| formula | case | theory | remark | electric quadrupole coupling constant C_Q of the ²H nucleus [MHz] | asymmetry parameter of the nuclear quadrupole interaction |
|---|---|---|---|---|---|
| InGaZnO₄ in a low-density amorphous state at 4.75 g/cm³ | H atom (of a hydroxyl; nearest O at 0.992 and 1.73 Å; its O has Zn at 1.90 Å (which has 4 O), In at 2.12 Å (5 O)) at interstitial H (charge -1; as a hydroxyl; nearest metals Zn at 2.5 Å, In at 2.7 Å, In at 2.7 Å, Ga at 2.9 Å and Ga at 3.6 Å) | HSE06 on r2SCAN geometries | such values missed their lab check, which had only other elements; a learned potential made the glass; it may ionize in a larger cell; metals trap two of the electrons, and in HSE06 such forms are almost never as stable as charge +1 | 0.211 | 0.11 |